Simulation summary

Within SevenNet-l3i5 (machine-learned potential), Co2CuAl2 (I4/mmm) is found to have a lowest optical-branch frequency at the BZ center (negative for an imaginary mode) of 127.5 cm^-1.
Within LDA, Cd3 Te4 Zn1 (Pm) (remark: doubtful: it includes the strain energy of another functional's geometry) is found to have a ΔH_f of -0.33 eV per atom.